Computed values

When SrPbGeO$_{4}$ in P2$_{1}$2$_{1}$2$_{1}$, orthorhombic is calculated with r2SCAN with the gap of HSE06, with independent particles, the highest principal long-wave refractive index is 1.97 and the energy of the single oscillator that stands for its dispersion is 8.3 eV.

When CdInAsS in Pmn2$_{1}$, orthorhombic is calculated with r2SCAN with the gap of HSE06, with independent particles, the highest principal long-wave refractive index is 2.91 and the energy of the single oscillator that stands for its dispersion is 2.9 eV.

We ran r2SCAN with the gap of HSE06, with independent particles on In$_{3}$TaO$_{7}$ in P$\bar{1}$, triclinic and found that its highest principal long-wave refractive index is 2.14 and its energy of the single oscillator that stands for its dispersion is 8.0 eV.

We ran r2SCAN with the gap of HSE06, with independent particles on orthorhombic ZrMo$_{2}$O$_{8}$ and found that its highest principal long-wave refractive index is 1.92 and its energy of the single oscillator that stands for its dispersion is 8.0 eV.

When In$_{2}$TeS$_{4}$ in I4/m, tetragonal (gap: own) is calculated with r2SCAN, with independent particles, the highest principal long-wave refractive index is 2.93 and the energy of the single oscillator that stands for its dispersion is 4.1 eV.

When BZT (Ba$_{3}$ZnTa$_{2}$O$_{9}$) is calculated with r2SCAN with the gap of HSE06, with independent particles, the highest principal long-wave refractive index is 2.07 and the energy of the single oscillator that stands for its dispersion is 9.5 eV.

When Ti$_{9}$SnO$_{20}$ in C2/m, monoclinic is calculated with r2SCAN with the gap of HSE06, with independent particles, the highest principal long-wave refractive index is 2.49 and the energy of the single oscillator that stands for its dispersion is 6.8 eV.

We ran r2SCAN+rVV10 with the gap of HSE06, with independent particles on Sr$_{4}$SeS$_{3}$ in C2/m, monoclinic and found that its highest principal long-wave refractive index is 2.10 and its energy of the single oscillator that stands for its dispersion is 6.9 eV.

We ran r2SCAN with the gap of HSE06, with independent particles on Sr$_{4}$Ti$_{3}$O$_{10}$ in I4/mmm, tetragonal and found that its highest principal long-wave refractive index is 2.16 and its energy of the single oscillator that stands for its dispersion is 7.5 eV.

When Ag$_{3}$AsS$_{4}$ in Pmn2$_{1}$, orthorhombic is calculated with r2SCAN+rVV10 with the gap of HSE06, with independent particles, the highest principal long-wave refractive index is 2.69 and the energy of the single oscillator that stands for its dispersion is 4.7 eV.

We ran r2SCAN+rVV10 with the gap of HSE06, with independent particles on CuIn$_{5}$Te$_{8}$ in C2, monoclinic and found that its highest principal long-wave refractive index is 3.11 and its energy of the single oscillator that stands for its dispersion is 3.3 eV.

We ran r2SCAN+rVV10 with the gap of HSE06, with independent particles on Ba5Hf4S13 in I4/mmm and found that its highest principal long-wave refractive index is 2.65 and its energy of the single oscillator that stands for its dispersion is 4.6 eV.